First-principles data

[LDA] B2 TiAu (Pm-3m): net magnetization = 0.0 Bohr magnetons per atom
[CHGNet 0.3.0+D3(BJ) (machine-learned potential)] cotunnite-type barium dihydride, +2.4% strain applied along the [100] axis: elastic strain energy = 0.963 meV/atom, uniaxial normal stress (compression negative) = 0.489 GPa
[PBE+D3(BJ)] hexagonal AlVS4 (P-6m2): calculated density = 3.371 g cm⁻³, mean nearest-neighbour distance = 2.372 angstrom, length of lattice vector a = 3.266 angstrom, cell parameter along the c axis = 10.99 angstrom, avg. NN distance at the Al site (6 neighbors) = 2.377 angstrom
[PBEsol] LaZrNO2 (Pmma), at 5 GPa (remark: doubtful): harmonic mean of the directional hole effective masses = 0.591 m_e
[revPBE] Ta3V3GaGe (R3): density of states N(E) averaged over approximately E_F ± 0.2 eV = 1.488 states/eV per atom
[PBEsol+D3(BJ)] cubic Lu2ZnS4 (Fd-3m): harmonic mean of the directional hole effective masses = 0.387 m_e, Voigt–Reuss–Hill shear modulus = 27.51 GPa, Hill-averaged Young's modulus = 73.80 GPa, C11 = 101.9 GPa, C12 = 65.14 GPa
[PBEsol] orthorhombic MoFe2B4 (Immm), +0.75% strain applied along the [001] axis: net magnetization = 0.2 Bohr magnetons per atom
[PBE] Re2SSe3 (P3m1), on the lattice of W2SSe3: density of states N(E) averaged over approximately E_F ± 0.2 eV = 0.813 states/eV per atom
[LDA] rhombohedral InScO3 (R3c) (remark: without LO-TO splitting): top zone-centre optical mode = 645 cm^-1
[PBEsol+D3(BJ)] trigonal germanium carbide (P3m1): cell volume per atom = 12 Å^3/atom
[PBE] Li2Mn3NbO8 (C2/m): cell volume per atom = 11 Å^3/atom
[PBEsol+D3(BJ)] tetragonal ordered In0.5Ga0.5N (P4/mmm): cell volume per atom = 11 Å^3/atom
[PBEsol] hexagonal AgAl7 (P-6m2): density of states N(E) averaged over approximately E_F ± 0.2 eV = 0.393 states/eV per atom
[LDA] monoclinic Sn3CdHgSe5 (Cm): cell volume per atom = 24 Å^3/atom
[MACE-MPA-0 (machine-learned potential)] monoclinic ordered Hf0.5Ti2.5CN (C2): Voigt–Reuss–Hill shear modulus = 102.1 GPa, Hill-averaged Young's modulus = 262.5 GPa, isotropic Poisson ratio (VRH) = 0.285, speed of sound (longitudinal, polycrystalline) = 7.254 km s⁻¹, transverse acoustic velocity v_T in polycrystalline form = 3.975 km s⁻¹, Debye temperature Θ_D from the average sound velocity = 575.2 K
[r2SCAN] 2H-tungsten(IV) selenide, -2.4% strain applied along the [0001] axis: calculated smallest valence-to-conduction band gap at the same k-point = 1.630 eV; vs expt.: unstrained WSe2 (2H, P63/mmc): smallest direct gap = 1.71 eV (77 K, A exciton transition energy, exciton binding not added)
[rev-vdW-DF2] trigonal HfSSe (P3m1), -3% isotropic strain within the (0001) plane: minimum optical phonon frequency ω_min at the Γ point (imaginary modes negative) = 102.8 cm^-1
[SevenNet-0 (machine-learned potential)] CuAu-type In0.5Ga0.5P: C44 = 30.88 GPa, isotropic Poisson ratio (VRH) = 0.313, empirically estimated Vickers hardness = 4.238 GPa, speed of sound (longitudinal, polycrystalline) = 4.863 km s⁻¹, transverse acoustic velocity v_T in polycrystalline form = 2.538 km s⁻¹, Debye temperature Θ_D from the average sound velocity = 295.2 K
[PBE] trigonal TiNbVN3 (P3m1), -0.8% isotropic strain within the (11-20) plane: density of states N(E) averaged over approximately E_F ± 0.2 eV = 0.434 states/eV per atom, elastic strain energy = 2.774 meV/atom, mean in-plane stress (negative in compression) = -5.644 GPa
[PBEsol] hexagonal Sr3ReH7 (P63/mmc), -1.5% strain applied along the [0001] axis: average lateral strain = 0.419 %
[revTPSS] cubic iron platinum (Pm-3m) (remark: not the ground state): net magnetization = 1.7 Bohr magnetons per atom; vs expt.: FePt (L1_0, P4/mmm): saturation moment per atom = 1.7 μB (approximate value, magnetometry)
[PBE] NbAlN2 (P3m1), on the lattice of NbVN2: mean nearest-neighbour distance = 1.949 angstrom, avg. NN distance at the Al site (4 neighbors) = 1.902 angstrom
[PBE] rhombohedral Li2VNbO6 (R3): harmonic mean of the directional hole effective masses = 2.354 m_e
[PBE] cubic KAgSnF6 (F-43m) (remark: without LO-TO splitting): top zone-centre optical mode = 517 cm^-1